Computed values

## bare AlN(10-10), Ta atom (in C8H24N4Ta; bonded to 4 N, and to N of the surface) of reacted Ta(NMe2)5 (split into C8H24N4Ta (on Al and N) and C2H6N (on Al)), coverage 0.59 per nm²
PBEsol ΔSCF on r2SCAN+rVV10 geometries results
remark: its lab check passed, but had no case like this; its calibration, in a metal, may not carry over; other products may be lower; less sure, as electrons probably drifted into a level that the hole pulls down; less sure for a transition metal in a compound
BE(Ta 4f7/2) relative to E_vac of the surface prior to adsorption (single-line experimental calibration): 30.48 eV